Al at the Σ5 (210)[001] symmetric tilt grain boundary of Ir (fcc), substitutional at Ir site, 1.21 solute atoms/nm²; r2SCAN meta-GGA; shortest Al-Ir contact 2.39 angstrom; Al solute Bader net charge 2.26 e; expansion normal to the boundary relative to the clean boundary -0.03 angstrom